Computed values

Within HSE, a neutral Te vacancy (site 2 of 2) in a sheet of In8Te2Se3S3 (32-atom cell, from the pure elements) (remark: doubtful: it includes the strain energy of another functional's geometry) is found to have a ΔEf of 1.82 eV.